DFT results

Compound, System, Functional, Remark, Result
SiCl4 adsorbed on Co/Si-terminated CoSi(100) precovered with 6.8 Cl per nm², 1.17 nm² cell, r2SCAN+rVV10//rev-vdW-DF2, the same calculation in rev-vdW-DF2 missed its lab check on clean surfaces; the slab's lower magnetic state isn't used, adsorption energy (negative if bound) -0.40 eV
shorted Ir(110)/t-ZrO2(100) (P42/nmc)/Ir(110) capacitor, "8-cation-layer film on the polar-phase lattice, indexed pseudocubically, 4-fold axis in the plane parallel to the polar phase's long axis, fcc Ir coherently strained to the film, sharp interfaces, monodomain", LDA on r2SCAN+rVV10 geometries, not checked against measurements, energy relative to the same capacitor with a polar film 39 meV per formula unit; part of the energy relative to the polar capacitor that comes from the two interfaces and the field 0.06 J/m²
O vacancy with added Cl near the interface of monoclinic HfO2(001) on amorphous SiO2, "0.2 Å inside the m-HfO2 layer, measured from interface 1", HISS, one site in one model; the defect moves or rebonds away from this site; includes a wider rearrangement of the stack; its depth differs with its charge; not checked against measurements, binding energy (positive if bound) relative to a free Cl atom (charge +1 before and after) 4.80 eV; binding energy (positive if bound) relative to a free Cl atom (charge 0 before and after) 2.65 eV; binding energy (positive if bound) relative to a free Cl atom (charge -1 before and after) 3.98 eV; binding energy (positive if bound) relative to a free Cl atom (Fermi level at the VBM of monoclinic HfO2) -2.27 eV; binding energy (positive if bound) relative to a free Cl atom (Fermi level at mid-gap of monoclinic HfO2) 0.98 eV; binding energy (positive if bound) relative to a free Cl atom (Fermi level at the CBM of monoclinic HfO2) 3.76 eV
polar-oriented GaN with Si3N4 overlayers, Ga atom (bonded to 3 N at 1.92 to 1.93 Å; 2.0 Å from the defect's centre; 5.9 Å into the GaN from the interface at the Ga face (0001) of GaN) at an N vacancy (charge +1; 6.0 Å into the GaN from the interface at the N face (000-1) of GaN) in a stack, r2SCAN ΔSCF on HSE06 geometries, atoms' shifts narrowly missed their lab check; one small model of the interface, core-level Ga 2p binding-energy shift (relative to the mean line inside the GaN without the defect) 0.61 eV